Simulation summary

Within r²SCAN on HSE06 geometries, a nearest-neighbor Y_Zr–Cl_O pair in monoclinic ZrO₂ [P2₁/c, No. 14] (charge +1, spin 1/2, on the O site with 3 Zr at a mean 2.09 Å, about C1 symmetry, nucleus: O with 3 Zr at 2.04 to 2.18 Å, 2.65 Å from the atom with the most spin) (remark: this charge is never the stable one; in a test radical the isotropic part was over 25% off the all-electron value) is found to have an isotropic ¹⁷O hyperfine constant A_iso of -11.5 MHz and a ¹⁷O dipolar hyperfine coupling T (A∥ = a_iso + 2T) of -10.6 MHz.
Within r²SCAN on HSE06 geometries, Tc on Hf's site in m-HfO2 (charge -2, spin 1/2, about C1 symmetry, nucleus: O with 3 Hf at 2.08 to 2.12 Å, 2.66 Å from the atom with the most spin) (remark: in a test radical the isotropic part was over 25% off the all-electron value) is found to have an isotropic ¹⁷O hyperfine constant A_iso of -35.4 MHz and a ¹⁷O dipolar hyperfine coupling T (A∥ = a_iso + 2T) of -6.23 MHz.
Within r²SCAN on HSE06 geometries, Zr on Al's site next to interstitial H in alpha-Al2O3 [R-3c] (charge -1, spin 1/2, about C1 symmetry, nucleus: O with 3 Al at 1.81 to 1.90 Å and 1 Zr at 2.11 Å, 2.11 Å from the atom with the most spin) (remark: in a test radical the isotropic part was over 25% off the all-electron value) is found to have an isotropic ¹⁷O hyperfine constant A_iso of -2.75 MHz and a ¹⁷O dipolar hyperfine coupling T (A∥ = a_iso + 2T) of -5.39 MHz.